Computed values

According to rev-vdW-DF2, the band of the Ga-O stretch of O bonded to Ga and Si (mixed with the Si-O stretch of O bonded to Ga and Si; 2 modes per cell) at the reacting site after the step O-H* + O-SiH3* → (O)2SiH2* + H2 (earlier: SiH3(NiPr2) binds at O-H and loses NiPr2 as HNiPr2) on amorphous InGaZnO4 surface model (OH coverage = 6.9 nm⁻²) (1.2 nm² supercell) (remark: such values missed their lab check in r2SCAN+rVV10; one small patch, and a learned potential made the glass; the product may have lower forms) has an intensity-weighted band center in the harmonic approximation of 527 cm^-1.
At the PBEsol at r2SCAN's lattice level, a complex of the H interstitial and Zr-site Ta (H_i–Ta_Zr) in monoclinic zirconia (charge -1, C1 symmetry, local vibrational mode: the highest of 3, mainly a stretch of Ta-H) shows a harmonic frequency of 1658 cm^-1.
According to PBEsol, the band of the umbrella of CH3 bonded to Si (3 modes per cell) at the reacting site before the step O-SiMe3* + AlMe3 → O-AlMe2* + SiMe4 (earlier: SiMe3(NMe2) binds at O-H and loses NMe2 as HNMe2) on hydroxylated α-Al2O3(0001), with 15.3 bridging OH per nm² (1.4 nm² cell) (remark: such values missed their lab check in r2SCAN+rVV10) has an intensity-weighted band center in the harmonic approximation of 1187 cm^-1.
At the PBEsol level, a complex of a substitutional P dopant and a substitutional As dopant (PGe–AsGe) in diamond-cubic germanium (at the measured lattice, charge 0, C3v symmetry, local vibrational mode: the only one, 2-fold degenerate) shows an ω_harm (64-site cell, 1 k-point) of 378 cm^-1.
At the rev-vdW-DF2 level, the band of the Si-O stretch of O bonded to La and Si (the higher in wavenumber of 2 such; one mode per cell) at the reacting site before the step La-O-H* + HfCl4 → La-O-HfCl3* + HCl (earlier: LaCp3 binds at O-H and loses Cp as CpH, then H2O replaces the grafted group's Cp with OH, releasing CpH (twice)) on alpha-cristobalite SiO2 (101) surface carrying 4.9 × 10¹⁴ single silanols/cm² (1.6 nm² supercell) (remark: such values missed their lab check in r2SCAN+rVV10; other bonds also changed, which the equation doesn't show) shows a harmonic vibrational frequency of 1051 cm^-1.
According to r2SCAN+rVV10, the band of the bend of OH bonded to two Hf (the 4th highest in wavenumber of 4 such; one mode per cell) at the reacting site after the step O-H* + RuCp2 → O-Ru(C5H5)* + CpH on hydroxylated (-111)-oriented monoclinic HfO2 surface with 2.3 × 10¹⁴ terminal and 2.3 × 10¹⁴ bridging OH per cm² (1.3 nm² supercell) (remark: such values missed their lab check in r2SCAN+rVV10; the product may have lower forms) has a harmonic vibrational frequency of 734 cm^-1 and a harmonic frequency ω of the deuterated analog (D for H) of 544 cm^-1.
At the r2SCAN+rVV10 level, a gain peak (mostly the Si-H stretch of SiH bonded to three Si) in the infrared difference spectrum (after less before, reacting groups only, field normal to the surface, 20 cm-1 line width) of the step SiHCl3(g) → SiHCl2* + Cl* (at two bonded surface atoms (bare Ge and bare Ge)) on otherwise H-passivated (110) surface of Si (1.3 nm² supercell) (remark: the product may have lower forms) shows a harmonic vibrational frequency of 2185 cm^-1.
At the RPBE at r2SCAN's lattice level, C on O's site in HfZrO4 (Pc) (polar orthorhombic phase, Hf and Zr in alternate (001) planes, charge +3, at a 4-fold site of O, C1 symmetry, local vibrational mode: the highest of 2) (remark: its lab check passed, but had no case like this) shows a harmonic frequency of 1024 cm^-1.
According to PBEsol, the band of the bend of CH bonded to two C and two Mo (mixed with the skeletal bend at CH bonded to two C and two Mo; the 7th highest in wavenumber of 7 such; 3 modes per cell) at the reacting site after the step RuCp2 → Ru(C5H5)* + C5H5* on clean Mo(110) (1.1 nm² supercell) (remark: such values missed their lab check in r2SCAN+rVV10; the product may have lower forms) has an intensity-weighted band center in the harmonic approximation of 728 cm^-1.
At the r2SCAN level, a complex of As-site O and As-site O (OAs–OAs) in cubic aluminum arsenide (charge +2, C2v symmetry, local vibrational mode: the 2nd highest of 10 found about its light atoms, shared by the defect's O and O) (remark: further local modes may be missing) shows a harmonic frequency of 472 cm^-1, an ω_harm (64-site cell, 1 k-point) of 474 cm^-1 and a harmonic frequency with ¹⁸O replacing ¹⁶O at both O sites of the defect of 455 cm^-1.
At the rev-vdW-DF2 level, the band of the scissor of CH2 bonded to C and Ir (one mode per cell) at the reacting site after the step ZnEt2 → ZnEt* + Et* on clean Ir(111) (1.0 nm² supercell) (remark: such values missed their lab check in r2SCAN+rVV10; the product may have lower forms) shows a harmonic vibrational frequency of 1384 cm^-1.
At the HSE06 at r2SCAN's lattice level, a complex of Te-site P and Te-site As (PTe–AsTe) in zinc-blende cadmium telluride (charge +2, C1 symmetry, local vibrational mode: the 2nd highest of 5 found about its light atoms, mainly a stretch of Cd-P) (remark: the defect has a further local mode, which wasn't calculated) shows an ω_harm (64-site cell, 1 k-point) of 325 cm^-1.
According to PBEsol at r2SCAN's lattice, a complex of P-site Te and P-site N (TeP–NP) in zinc-blende gallium phosphide (charge +1, Cs symmetry, local vibrational mode: the 2nd highest of 3) has an ω_harm (64-site cell, 1 k-point) of 471 cm^-1.
According to r2SCAN+rVV10, the band of the antisymmetric N-H stretch of hydrogen-bonded NH2 bonded to Hf and Si (mixed with the N-H stretch of weakly hydrogen-bonded NH2 bonded to Hf and Si; one mode per cell) at the reacting site after the step N-H* + HfI4 → N-HfI3* + HI on β-phase Si3N4 (0001) surface with areal densities of 6.0 NH2/nm² and 6.0 NH/nm² (1.5 nm² supercell) (remark: such values missed their lab check in r2SCAN+rVV10; the product may have lower forms) has a harmonic vibrational frequency of 3489 cm^-1.
According to RPBE at r2SCAN's lattice, a complex of a C self-interstitial and Si-site vanadium in 4H-silicon carbide (4H polytype, charge 0, Cs symmetry, local vibrational mode: the highest of 3, mainly a stretch of C-C) has a harmonic frequency of 1480 cm^-1.
At the r2SCAN+rVV10 level, a loss peak (mostly the O-H stretch of OH bonded to Si) in the infrared difference spectrum (after less before, reacting groups only, field normal to the surface, 20 cm-1 line width) of the step O-H* + MoO2Cl2 → O-MoO2Cl* + HCl on Si0.5Ge0.5(100) with each dimer bearing OH at its Si end and H at its Ge end, on alternating sides from dimer to dimer along the row (1.2 nm² supercell) (remark: one random arrangement of the alloy; the product may have lower forms) shows a harmonic vibrational frequency of 3801 cm^-1.